Simulation summary

According to harmonic transition-state theory on optB88-vdW//rev-vdW-DF2, bond scission CH3* → CH2* + H* on Al/Ir-terminated IrAl(110) bearing 7.8 coadsorbed CH3 per nm² (1.02 nm² cell) (remark: the same calculation in rev-vdW-DF2 missed its lab check on clean surfaces' barriers) has a log10 of the forward rate coefficient in s⁻¹ at 200 °C of 7.1, a log10 of the forward rate coefficient in s⁻¹ at 300 °C of 8.1, a log10 of the forward rate coefficient in s⁻¹ at 400 °C of 8.9 and a log10 of the backward rate constant in site⁻¹ s⁻¹ at 300 °C and unit coverages of 5.1.
According to HSE06, the oxygen interstitial (O_i) in the vicinity of the Si(001)–SiO2 interface (structural model 2) (5.7 Å into the amorphous SiO2 from interface 2, bonded to 1 O + 1 Si at charge 0, bonded to 2 Si at charge -2) (remark: one site in one model; a metastable level; this method missed its lab check; includes rebonding) has a ΔQ between the relaxed geometries of charge states -1 and -2 of 12.8 amu^½ Å.
According to r2SCAN+rVV10, an unsupported (0001) film of hexagonal (P-3m1) La2O3, 4 cation layers thick (indexed on a 3.9 × 3.9 × 6.1 Å cell, 2×2 cell, with 3 NH3 taken up on each face per 53 Å² cell) (remark: not checked against measurements) has an interlayer spacing between cation layers 1 and 2 (numbered from the surface, averaged over both faces) of 2.979 Å and an interlayer spacing between cation layers 2 and 3 (numbered from the surface, averaged over both faces) of 3.106 Å.
According to r2SCAN+rVV10, wurtzite GaN with Mg on 12.5% of the cation sites and Sn on 12.5% of the cation sites (stress-free, one quasi-random Ga36Mg6Sn6N48 cell) (remark: not checked against measurements) has a cell length a of 3.241 Å and a c-axis lattice parameter of 5.243 Å.
At the r2SCAN level, La on Al's site next to La on Al's site in α-Al2O3 (R-3c) (charge 0) (remark: such values missed their lab check, which had only other elements) shows an initial-state Al 2p core-level shift ΔE_B with respect to the perfect crystal for the atom at 5.1 Å from the defect centre of 0.28 eV.
According to HSE06, the Ti(Mg)–B(Mg) pair in cubic magnesium oxide (Fm-3m) (charge -1, spin 1, about Cs symmetry) has a total spin-up minus spin-down population of the B atoms of 0.38 electrons, a total spin-up minus spin-down population of the Mg atoms of 0.04 electrons, a total spin-up minus spin-down population of the O atoms of 0.28 electrons and a total spin-up minus spin-down population of the Ti atoms of 1.30 electrons.
According to DD-r2SCAN, the F(i)–Si(C) pair in 4H-silicon carbide (P63mc) (on the hexagonal site of C, net spin 0 μB at charge +1 and 1 μB at charge 0, in a metastable form at charge +1) (remark: one charge is never the lowest (negative U)) has an E(1+/0) - E_VBM of 1.97 eV and a donor ionization energy (1+/0) of 1.53 eV.
According to RPBE on r2SCAN geometries, Ru diffusing by the vacancy mechanism in trigonal Ni2Al3 (P-3m1) (on Ni's site, paired with a vacancy of Ni) (remark: not checked against measurements) has a binding energy of the solute–vacancy pair (positive values mean binding) of 0.09 eV.
According to HSE06, a Ga atom (bonded to 3 O at 1.77 to 1.80 Å and 1 S at 2.28 Å; bonded to the added S; 1.0 Å into the amorphous InGaZnO4 from the interface) at an O vacancy with added S (charge +2; 1.6 Å into the amorphous InGaZnO4 from the interface) in a stack of Al2O3 on InGaZnO4 (both amorphous) (remark: one small model of the interface) has a ground-state intrinsic atomic orbital (IAO) charge on the gallium atom of 1.03 e.
According to r2SCAN, polar o-HfO2 co-doped on the cation sublattice with Y (3.12%) and V (3.12%) (stress-free, one quasi-random Hf30YVO64 cell, uniform polarization reversal through the tetragonal structure) (remark: not checked against measurements; the tetragonal structure is distorted) has a barrier height for polarization switching of 52.8 meV per formula unit, a relative energy of the reversed state (initial state = 0, dopants not redistributed) of -4.8 meV per formula unit and a c-axis spontaneous polarization, half the polarization change on switching of 46.9 μC/cm2.
At the PBEsol level, the molybdenum impurity atom on the (110) facet of cubic tungsten (Im-3m) (unreconstructed, with the step along [1-11], on the vicinal (5 4 -1) surface with terraces 11.6 Å wide, one Mo per 8.2 Å of step, relative to Mo in place of a top-layer W atom in the terrace's middle) (remark: not checked against measurements) shows a substitutional site energy at a step-edge W position of -0.15 eV, a relative energy of the solute on a first-layer W lattice site at the base of the step of 0.11 eV, a site energy of the solute adsorbed at the step, with a bulk reservoir for the extra tungsten atom of 0.40 eV and a terrace adatom site energy E_site (bulk reference for the extra host W atom) of 1.09 eV.
At the optB86b-vdW on r2SCAN geometries level, K diffusing by the vacancy mechanism in orthorhombic dinickel silicide (Pnma) (on Ni's site, paired with a vacancy of Ni, axes b < a < c) (remark: the same calculation in r2SCAN missed its lab check; an upper bound) shows a diffusion activation energy at constant vacancy concentration of 1.02 eV.
At the optB86b-vdW on r2SCAN geometries level, La diffusing by the vacancy mechanism in cubic ScAl (Pm-3m) (starting from La on Al's site and a vacancy of Al, whose lowest pair has La moved to Sc's site) (remark: the same calculation in r2SCAN missed its lab check; the whole cell distorts, so it may depend on the cell's size; may not be converged with the cell's size; an upper bound) shows a diffusion activation energy at constant vacancy concentration of 1.84 eV.
According to HSE06, an O3≡Ge• dangling bond near the GeO2/Ge(110) interface (2.0 Å into the amorphous GeO2 from interface 2) (remark: one site in one model; one charge is only metastable; this method missed its lab check) has a +1/0 CTL with respect to the VBM of Ge of -0.03 eV.
At the r2SCAN ΔSCF on r2SCAN+rVV10 geometries level, an F atom (bonded to Si of the surface) of reacted BF3 (split into BF2 (on N and Si) and F (on Si)) on bare β-Si3N4(0001) (coverage 0.67 per nm²) (remark: not checked against measurements; the surface is metastable, as it has a lower form; other products may be lower) shows a F 1s core-level shift (CLS) from the line of F bound to B in gas-phase BF3 of -2.88 eV, an initial-state contribution to the fluorine 1s chemical shift from fluorine bonded to boron in BF3 vapour of -0.65 eV and a F 1s core-level shift minus its initial-state part, relative to F bonded to B in gas-phase BF3 of -2.23 eV.
According to LAK on r2SCAN geometries, a Zn atom (bonded to 4 O; 2.74 Å from the defect) at interstitial H (charge +1; as a hydroxyl; nearest metals Zn at 2.4 Å, Zn at 2.4 Å, Zn at 2.7 Å, In at 2.8 Å and Ga at 2.9 Å) in InGaZnO4 in a low-density amorphous state at 5.24 g/cm³ (remark: such values missed their lab check; a learned potential made the glass; includes a lasting rearrangement of the glass) has a ⁶⁷Zn quadrupolar coupling constant C_Q of -22.5 MHz.
At the RPBE//rev-vdW-DF2 level, the surface reaction SiCl2F_ads → SiCl2_ads + F_ads on Ti5Si3(0001), Si/Ti termination (remark: the program warned about an electronic state; the barrier may be too low, as DFT didn't follow the whole path) shows an activation energy (E_a) relative to the adsorbed reactant state of 0.60 eV.
According to r2SCAN+rVV10, near-interface trivalent silicon (two Si back bonds, one O back bond), HfO2 on Si(001) (0.4 Å into the Si from interface 1, the upper (001) face of Si against HfO2, total charge 0, reaction: Si-H + HF → Si-F + H2) (remark: one path at one site in one model; not checked against measurements) has a forward energy barrier of 0.63 eV, a reverse reaction barrier of 1.65 eV and a reaction energy of -1.02 eV.
According to r2SCAN on r2SCAN+rVV10 geometries, intact adsorbed tBuCOOH on hydroxylated monoclinic ZrO2 (-111) facet with 4.5 μ-OH groups per nm² (coverage 0.75 per nm²) (remark: at best metastable, as a reacted form is lower) has an adsorbate-induced vacuum level shift relative to the adsorbate-free surface of -0.39 eV.
At the harmonic transition-state theory on RPBE//rev-vdW-DF2 level, the reaction Mo(CH2CHCH2)Cp(CO)2* → Mo(cyclo[CCHCHCHCH])(CH2CHCH2)(CO)2* + H* on Mo(321) precovered with 10.8 NH per nm² (1.67 nm² cell) (remark: an adsorbed state may be short-lived; it may split as it lands; the barrier may be far too high, as the top wasn't joined to the reactant; no saddle, as the path falls straight to the products; may be too fast, as any rise to the separated fragments isn't counted; the reactant is unbound in this method, so this means little) shows a log10 of the forward rate coefficient in s⁻¹ at 200 °C of -5.6, a log10 of the forward rate coefficient in s⁻¹ at 300 °C of -2.7 and a log10 of the forward rate coefficient in s⁻¹ at 400 °C of -0.6.
At the r2SCAN+rVV10 on rev-vdW-DF2 geometries level, an ordered monolayer of the sulfonic acid C6H6O3S (R-SO3H → RSO3* + ½ H2, R = phenyl) on clean Co(0001) (4.76 molecules per nm², 2 per cell) (remark: not checked against measurements) shows an energy of reaction per attached molecule starting from the unfunctionalised substrate and the gas (negative if downhill) of -1.85 eV and a bare-surface work function Φ_0 of 5.14 eV.
At the rev-vdW-DF2 level, the splitting of surface-bound CH3N(CH3)CH2C(CH3)O into surface-bound CH3N(CH3)CH2C(CH2)O and one hydrogen adatom on the nickel/silicon-terminated (010) face of NiSi (b the shortest axis, c the longest) shows a C–H distance in the transition state, breaking bond of 1.71 Å, an absolute value of the transition-state imaginary frequency, frozen slab of 696 1/cm, a q_Bader(ads) at the TS of -1.50 e and a change in forward activation energy on including zero-point energy of -0.16 eV.
At the HSE06 on r2SCAN geometries level, an O atom (bonded to 3 In and 1 Zn; to 2 In and 1 Zn without the defect; 2.69 Å from the defect) at an O vacancy (charge +2; the missing O was bonded to 2 In and 1 Zn; nearest metals Zn at 2.3 Å, In at 2.5 Å, In at 2.9 Å, Zn at 3.2 Å and In at 3.2 Å) in amorphous In-Zn oxide (In:Zn = 5:1) (remark: such values missed their lab check; a learned potential made the glass) shows a ¹⁷O quadrupole coupling C_Q (eQV_zz/h) of -3.99 MHz.
At the r2SCAN molecular dynamics level, the recoil ejection of F from the surface of Si(111), with one H on each top Si atom, then modified (added HF: 3.5 per nm²) (kick along the outward normal to the F atom, which has 1 F-Si bond to the surface and lies 0.28 Å below the highest atom, 1.15 nm² cell at 0 K) (remark: this method missed its lab check on differences between elements' cohesive energies; may be off, as the trajectory didn't conserve energy well) shows a recoil energy threshold for removal of F as F3Si of 4.54 eV.
At the r2SCAN ΔSCF level, a Ga atom (with a share of the trapped electrons; neighbours O at 1.90, 1.94, 1.96 and 2.14 Å; nearest metal In at 2.60 Å; 2.17 Å from the defect) at an O vacancy with one H 2.3 Å away (charge -1; as H on metal; the missing O was bonded to 2 In and 2 Ga; the metals nearest to the vacant site are In at 1.8 Å, Ga at 2.2 Å, In at 2.4 Å, Ga at 2.4 Å and In at 2.8 Å) in non-crystalline In–Ga–Zn oxide with [In]:[Ga]:[Zn] = 3:2:1 (remark: not checked against measurements; a learned potential made the glass; metals trap two of the electrons, and in HSE06 such forms are almost never as stable as charge +1; without the cell's charged background, about 0.2 eV higher per unit of positive charge) shows a Ga 2p core-level binding energy shift relative to the Ga average in the defect-free film of 0.01 eV.
At the HSE06 level, Ga on In's site next to Ga on In's site in bixbyite In2O3 (Ia-3) (charge +1, spin 1/2, on the In site with 6 O at a mean 2.18 Å and the In site with 6 O at a mean 2.19 Å, about C1 symmetry, nucleus: Ga with 5 O at 1.90 to 2.06 Å, part of the defect, 2.75 Å from the atom with the most spin) shows a Voronoi atomic spin population ρ of -0.006 electrons, an integrated s spin density inside the atomic PAW sphere of -0.002 electrons and a p-orbital spin population in the atom's PAW sphere of -0.004 electrons.
At the LDA on r2SCAN+rVV10 geometries level, a freestanding ZnO thin film with (0001) orientation and 6 cation layers derived from the wurtzite structure (P63mc) (2×2 cell, with 3 × (Cl⁻ added on the positive face and H⁺ added on the negative face) per 36 Å² cell) (remark: not checked against measurements; unsure, as the film's gap is nearly or fully closed in r2SCAN+rVV10; includes the effect of the field from its faces' net charge; the bare film is only metastable) shows a ΔE_rxn per pair of charges added to the faces (clean-slab reference, HCl consumed, exothermic if negative) of -2.020 eV.
At the PBEsol on r2SCAN+rVV10 geometries level, CaTiO3 in the perovskite structure with 1 La and 1 Sc substituting for Ca and Ti, respectively, per 8 f.u. (one quasi-random cell, stress-free, space group P1, pseudocubic axes a ≤ b ≤ c) (remark: not checked against measurements) shows an average Born effective charge of O along the a axis of -3.03 e, a mean Born effective charge Z*_bb of O of -3.02 e and an average dynamical effective charge of oxygen in the c direction of -3.00 e.
At the r2SCAN level, an O atom (bonded to 4 In at 2.11 to 2.27 Å) (the higher in coupling of 2 such) in non-crystalline In–Ga–Zn oxide with [In]:[Ga]:[Zn] = 10:1:1 (defect-free, quenched sample 5) (remark: such values missed their lab check; a learned potential made the glass; the sign means little, as η is near 1) shows a ¹⁷O quadrupole coupling C_Q (eQV_zz/h) of 3.06 MHz and an asymmetry η_Q of the quadrupole coupling tensor of 0.93.
At the LDA level, rutile-phase TiO2 containing 2 Ga and 1 Mo in place of Ti atoms per 16 formula units (lowest arrangement found, stress-free, space group Fmm2, the ideal rutile cell's axes a ≤ b, single domain at 0 K and fixed strain) (remark: the same calculation in r2SCAN+rVV10 missed its lab check; functionals disagree on whether it's polar; the cell is polar, so this may be a frozen ferroelectric's response; undoped rutile TiO2 comes out much too soft) shows an average static permittivity ⟨ε_s⟩ of 351, an ε_s along a of 418, a static permittivity in the b direction of 418 and a static dielectric constant along c of 217.
At the r2SCAN level, a V_Si-2H complex near the Si2N2O/Si(001) interface (3.5 Å into the Si from interface 1) (remark: one site in one model; shallow levels aren't counted; includes a wider rearrangement of the stack; a broken-symmetry spin state) shows a preferred charge state for a Fermi level at the Si valence-band edge of 1 e and a stable charge state with the Fermi level at the conduction band minimum of Si of 0.00 e.
According to BEEF-vdW + harmonic transition-state theory on rescaled rev-vdW-DF2 geometries and vibrations, inward diffusion of B at the stepped Rh(211) surface (1.4 B atoms/nm², from its most stable site up to 2.15 Å deep to that 2.15 to 4.3 Å deep) (remark: not checked against measurements) has a log10 of the rate coefficient in 1/s at 200 °C of -9.2, a log10 of the rate coefficient in 1/s at 300 °C of -5.3 and a log10 of the rate coefficient in 1/s at 400 °C of -2.6.